Calculated properties

According to LDA, hexagonal WC has a density of electronic states g(E) within roughly 0.4 eV on either side of the Fermi level of 0.158 states/eV per atom.
At the PBEsol level, Zn substituting for Ga (Zn_Ga) in rhombohedral ordered Ga0.5Al1.5O3 in R3, rhombohedral (1 out of 4) shows a substitutional energy of 3.07 eV.
At the PET-OMat-S (machine-learned potential) level, orthorhombic RuNi2Si6 in Immm, orthorhombic (remark: without LO-TO splitting) shows an ω_max(Γ) of 374 cm-1.
According to LDA, Bi substituting for Mo (Bi_Mo) (site 1 of 3) in hexagonal ordered MoS0.5Se1.5 in P-6m2, hexagonal (1 out of 12) (remark: doubtful) has a cell spin magnetic moment of 0.000 μ_B and a highest spin moment of any atom of 0.000 μ_B.
According to rSCAN, a neutral vacant Fe site (Va_Fe) in hexagonal NiFe in P-6m2, hexagonal (in the nickel-rich limit, using a cell of 36 atoms) (remark: doubtful: it includes the strain energy of another functional's geometry) has a defect formation energy of 1.46 eV.
At the PBEsol level, the rhombohedral ordered Mg0.5Zn0.5O(11-20) surface in R3m, rhombohedral (8.1 Å slab) shows an ionization energy of 5.49 eV.
At the r2SCAN level, monoclinic InGa3B2P6 in C2, monoclinic (remark: doubtful) shows a low-frequency dielectric constant of 11.8.
At the PBE level, the orthorhombic TiPdSi2(100) surface in Pmn21, orthorhombic (3.9 Å slab) shows a density of electronic states g(E) within roughly 0.2 eV on either side of the Fermi level of 0.819 states/eV per atom.
At the HSE06 level, the InN(11-20) surface (9.0 Å slab) shows an ionization energy of 5.92 eV.
According to PBE+D3(BJ), triclinic NbMoO4 in P1, triclinic has a volume per atom of 11.8 Å³/atom.
According to PBEsol, S substituting for P (S_P) in tetragonal LaNi2P2 in I4/mmm, tetragonal (doped with 10% sulfur) (remark: doubtful: it relaxed to a cell whose proportions differ from the given one's by over 8%) has a density of electronic states g(E) within roughly 0.4 eV on either side of the Fermi level of 0.506 states/eV per atom.
According to WC, O substituting for N in HfWN2 in P-6m2 (1 in 18) (remark: doubtful: it includes the strain energy of another functional's geometry) has a substitutional energy of -0.12 eV.
At the PET-OMat-S+D3(BJ) (machine-learned potential) level, a neutral Ga-on-Se antisite in Ga2TeSe in P-6m2 (32-atom cell, from the pure elements) shows a defect formation energy of 2.46 eV.
At the PET-OMat-S (machine-learned potential) level, a neutral Co interstitial (Co_i) in hexagonal Co2Al5 in P63/mmc, hexagonal (in the cobalt-rich limit, using a cell of 28 atoms) shows a defect formation energy of 0.45 eV.
At the PBE+D3(BJ) level, a neutral vacant Se site (Va_Se) (site 2 of 3) in trigonal In2Ga2Se3Te in P3m1, trigonal (32-atom supercell, -3% in-plane biaxial strain, (0001)-oriented in the ordered crystal's frame) (remark: doubtful) shows a cell spin magnetic moment of 0.215 μ_B and a highest spin moment of any atom of 0.011 μ_B.
At the MACE-MPA-0 (machine-learned potential) level, a neutral Pt-on-Ni antisite (Pt_Ni) in trigonal PtNiTe2 in P-3m1, trigonal (supercell size: 36 atoms, reference: pure elements) shows a defect formation energy of 0.07 eV.